Calculated properties

Within HSE06 on r2SCAN+rVV10 geometries, the 6-cation-layer unsupported (112) slab of anatase TiO$_2$ (space group I41/amd) (29 Å² surface cell, 1 NH$_3$ added to each of the top and bottom faces) (remark: not checked against measurements; sensitive to the arrangement of H; the k-mesh can miss a band edge) is found to have an average bulk-based EA of the two surfaces of 3.33 eV.